Computed values

compound; theory; effective mass of electrons [m_e]
dimorphite (tetraarsenic trisulfide); r2SCAN+D3(BJ); 1.00